Simulation summary

Task: estimate the HSE06 hybrid DFT result for Pt1 Ti2 W1 in Fm-3m, #225.
Answer: Poisson's ratio from the Hill-averaged bulk and shear moduli 0.289, longitudinal sound velocity v_l (polycrystalline) 5.346 km s⁻¹, isotropic aggregate V_S 2.910 km s⁻¹ and Debye temperature from elastic constants 389.4 K

Task: estimate the HSE06 hybrid DFT result for B1 Hf3 In1 in Pm-3m, #221.
Answer: Poisson's ratio from the Hill-averaged bulk and shear moduli 0.196, longitudinal sound velocity v_l (polycrystalline) 4.849 km s⁻¹, isotropic aggregate V_S 2.981 km s⁻¹ and Debye temperature from elastic constants 364.6 K

Task: estimate the DFT (PBEsol) result for Y2RuSi in Amm2.
Answer: Poisson's ratio from the Hill-averaged bulk and shear moduli 0.339, longitudinal sound velocity v_l (polycrystalline) 4.745 km s⁻¹, isotropic aggregate V_S 2.344 km s⁻¹ and Debye temperature from elastic constants 283.1 K

Q: What does DFT (PBEsol) give for MgZrF6 in Fm-3m?
A: The Poisson's ratio from the Hill-averaged bulk and shear moduli is 0.296, the longitudinal sound velocity v_l (polycrystalline) is 6.589 km s⁻¹, the isotropic aggregate V_S is 3.547 km s⁻¹ and the Debye temperature from elastic constants is 469.2 K.